formula; space group; case; theory; remark; result
Ca5MgS6; C2/m; indium on the calcium site (site 1 of 3), 20% In; PBEsol+SOC; doubtful; "cell spin magnetic moment 0.326 μB; maximum site-projected spin moment 0.101 μB; highest atom-resolved orbital moment m_L in absolute value 0.000 μB"
Lu2Ge2O7; C2/m; (110) surface, 10.7 Å film; HLE16; -; electron affinity (EA) 3.5 eV
CoNi3Ag2Al6; I4mm; -; DFT-PBEsol; -; bulk modulus B_0 145 GPa
(010)-oriented Cd3Hg2S4Te surface; Imm2; 8.5 Å film; vdW-DF2; -; ionization potential (IP) 5.3 eV